| Compound | Symmetry | Theory | Net moment [μB/atom] |
|---|---|---|---|
| RuGe20Te2 | P-3m1 | r²SCANh | 0.00 |
| yttrium platinum selenide (Y₃Pt₅Se) | Pmmn | DFT-r2SCAN | 0.00 |